First-principles data

crystal & symmetry & functional & theoretical E$_g$ [eV] \\
\hline
NaLiGa2Te4 & I-4 & r2SCAN+rVV10 & 2.0 \\
Li$_2$BaPb & Pmmn & HSE06 & 0.0 \\
Mg$_3$Pt$_2$Be$_3$ & R$\bar{3}$m & r²SCAN & 0.0 \\
Tl$_2$(C$_3$H$_6$)(B$_{12}$H$_{12}$) & P3 & HSE06 & 5.4 \\